Computed values

Q: What does r2SCAN meta-GGA give for O vacancy near the amorphous Al2O3/amorphous InGaZnO4 interface (0.4 Å into the amorphous Al2O3 from interface 2, total charge 0, reaction: the O vacancy + H2 → 2 H on its cations) (remark: one path at one site in one model; the H2 is bound to the site; the start is hardly a minimum; not checked against measurements)?
A: The initial-state energy on the reaction path, measured from the bare neutral site and isolated H2 is 1.31 eV.

Task: estimate the scalar-relativistic LDA result for the Ca + W system (two neutral atoms in free space) (lowest unrestricted SCF solution located) (remark: unlike r2SCAN's).
Answer: difference between the numbers of majority- and minority-spin electrons at 1.4 Å 2, difference between the numbers of majority- and minority-spin electrons at 1.5 Å 2, difference between the numbers of majority- and minority-spin electrons at 1.6 Å 2, difference between the numbers of majority- and minority-spin electrons at 1.8 Å 2 and difference between the numbers of majority- and minority-spin electrons at 2.4 Å 4